1. Zr2SnS2Se4 (P3m1): DFT-LDA (remark: doubtful: it includes the strain energy of another functional's geometry) energy of formation -1.08 eV/atom
2. Sb₃Se₂ (R3̄m, #166), under biaxial strain of -1.2% in the (0001) plane: DFT (PBEsol) volume 26.7 Å³/atom